DFT results

r2SCAN+rVV10 predicts that the (001) surface plane of ZrSeS2 in P21/m (terminated by 2 S, with Zr beneath) has a surface energy σ of 0.16 J m⁻². r²SCAN predicts that the (110) surface plane of Heusler AlTiPd2 in Fm-3m (AlTiPd2-terminated, with AlTiPd2 beneath) has a surface energy σ of 1.58 J m⁻². r2SCAN+rVV10 gives the (101) surface plane of MgCu2SiTe4 in I-42m (terminated by half a plane of Mg, with Te beneath) a surface energy σ of 0.55 J m⁻². r2SCAN+rVV10 predicts that the (31-1) surface of Sr4SeS3 in C2/m (ending in Sr4SeS3 over Sr4SeS3) has a surface energy σ of 0.55 J m⁻². r²SCAN predicts that the (101) surface plane of Ga2Fe5Si in I4/mmm (terminated by half a plane of Fe, with half a plane of Si, half a plane of Fe and Ga beneath) has a surface energy σ of 1.79 J m⁻². r2SCAN+rVV10 predicts that the (101) surface plane of Na3K2SiP3 in Pnma (Na-terminated, with P beneath) has a surface energy σ of 0.41 J m⁻². r²SCAN gives the (0001) surface of Sc2GeS in R-3m (ending in half a plane of S over Sc) a surface energy σ of 1.33 J m⁻². r²SCAN gives the (001) surface plane of FeB-type PtNd (PtNd-terminated, with PtNd beneath) a surface energy σ of 1.12 J m⁻². r2SCAN+rVV10 predicts that the (110) surface plane of rock-salt CaSe (CaSe-terminated, with CaSe beneath) has a surface energy σ of 1.03 J m⁻². r2SCAN+rVV10 predicts that the (110) surface plane of GaHg2CuTe4 in I-42m (terminated by half a plane of Hg2Te2, with CuGaTe2 beneath) has a surface energy σ of 0.46 J m⁻². r²SCAN gives the (110) surface of Pt3Ge in C2/m (ending in Pt2Ge over Pt) a surface energy σ of 1.34 J m⁻². r²SCAN gives the (10-10) surface plane of Zr6CN in P-31c (terminated by half a plane of Zr4N2, with Zr4C beneath) a surface energy σ of 1.99 J m⁻². r²SCAN predicts that the (100) surface plane of MgSr2Ge2O7 in P-421m (O-terminated, with Sr beneath) has a surface energy σ of 1.30 J m⁻². r²SCAN gives the (101) surface plane of PdScSi in Pnma (ScSi-terminated, with Sc beneath) a surface energy σ of 1.45 J m⁻². r²SCAN gives the (010) surface plane of HgAg2GeO4 in Fmm2 (terminated by half a plane of Ag, with O beneath) a surface energy σ of 0.47 J m⁻². r²SCAN predicts that the (11-20) surface of CuAuGa2O4 in P-6m2 (ending in CuAuGa2O4 over CuAuGa2O4) has a surface energy σ of 1.15 J m⁻². r²SCAN predicts that the (10-12) surface of BaZn(CO3)F2 in P63/m (ending in F over O) has a surface energy σ of 0.59 J m⁻². r²SCAN gives the (100) surface plane of CrO5Se in P-1 (terminated by half a plane of O, with Se, O, half a plane of O and O beneath) a surface energy σ of 0.39 J m⁻². r²SCAN predicts that the (0001) surface plane of ZnCaSi in P63/mmc (terminated by half a plane of Ca, with ZnSi beneath) has a surface energy σ of 1.04 J m⁻². r²SCAN gives the (100) surface plane of RhLaS3 in Pnma (terminated by half a plane of S, with La beneath) a surface energy σ of 0.97 J m⁻². r²SCAN predicts that the (001) surface plane of yavapaiite-type BaZrP2O8 (terminated by half a plane of Ba, with O beneath) has a surface energy σ of 0.70 J m⁻². r²SCAN predicts that the (01-1) surface of ZnMoO4 in P-1 (ending in O over 2 O) has a surface energy σ of 0.32 J m⁻². r²SCAN predicts that the (110) surface plane of Zr4CN in Imma (Zr4CN-terminated, with Zr4CN beneath) has a surface energy σ of 1.71 J m⁻². r²SCAN predicts that the (10-10) surface plane of CuYbSi in P63/mmc (terminated by half a plane of CuSi, with half a plane of CuSi and 2 Yb beneath) has a surface energy σ of 1.65 J m⁻².